| compound | symmetry | method | result | experiment |
|---|---|---|---|---|
| LuCoI | P$\bar{3}$m1, No. 164 | r2SCAN+rVV10 | saturation magnetisation μ_0M_s 0.17 T; degree of spin polarisation at the Fermi energy -18 % | - |
| Co$_{3}$Ga$_{3}$Ge | R$\bar{3}$m, No. 166 | r²SCAN | saturation magnetisation μ_0M_s 0.21 T; degree of spin polarisation at the Fermi energy 22 % | - |
| Cd$_{3}$PuO$_{6}$ | R$\bar{3}$, No. 148 | r²SCAN | saturation magnetisation μ_0M_s 0.16 T | - |
| Fe$_{3}$Pt$_{13}$ | Amm2, No. 38 | r²SCAN | saturation magnetisation μ_0M_s 0.74 T; degree of spin polarisation at the Fermi energy -31 % | - |
| K3YU2S6 | C2/m | r2SCAN+rVV10 | saturation magnetisation μ_0M_s 0.22 T; degree of spin polarisation at the Fermi energy 100 % | - |
| CoNb$_{2}$O$_{6}$ | Pbcn, No. 60 | r2SCAN+U | saturation magnetisation μ_0M_s 0.34 T | - |
| ThCuSi | P$\bar{6}$m2, No. 187 | r²SCAN | saturation magnetisation μ_0M_s 0.11 T; degree of spin polarisation at the Fermi energy -34 % | - |
| FeRhIrAl | F$\bar{4}$3m, No. 216 | r²SCAN | saturation magnetisation μ_0M_s 1.01 T; degree of spin polarisation at the Fermi energy -51 % | - |
| NbFe2Pt8 | C2/m | r²SCAN | saturation magnetisation μ_0M_s 0.57 T; degree of spin polarisation at the Fermi energy -2 % | - |
| CrNiRh$_{4}$Ga$_{2}$ | P4/mmm, No. 123 | r²SCAN | saturation magnetisation μ_0M_s 0.52 T; degree of spin polarisation at the Fermi energy 52 % | - |
| Fe3Co | Cmmm | r²SCAN | saturation magnetisation μ_0M_s 2.50 T; degree of spin polarisation at the Fermi energy -39 % | Fe3Co (phase not stated): saturation magnetisation = 2.504 T (298 K) |
| La$_{10}$Si$_{3}$Sb$_{3}$ | P$\bar{6}$2m, No. 189 | r²SCAN | saturation magnetisation μ_0M_s 0.14 T; degree of spin polarisation at the Fermi energy -26 % | - |
| KCuMnSe$_{3}$ | P2$_{1}$/m, No. 11 | r²SCAN | saturation magnetisation μ_0M_s 0.26 T; degree of spin polarisation at the Fermi energy 73 % | - |
| Fr$_{3}$Fe$_{2}$Cl$_{8}$ | C2/m, No. 12 | r2SCAN+U+rVV10 | saturation magnetisation μ_0M_s 0.24 T; degree of spin polarisation at the Fermi energy -100 % | - |
| W7O17(PO4)2 | P21/c | r2SCAN+U | saturation magnetisation μ_0M_s 0.048 T; degree of spin polarisation at the Fermi energy 35 % | - |
| Li$_{4}$MgMnO$_{6}$ | C2, No. 5 | r2SCAN+U | saturation magnetisation μ_0M_s 0.11 T; degree of spin polarisation at the Fermi energy 100 % | - |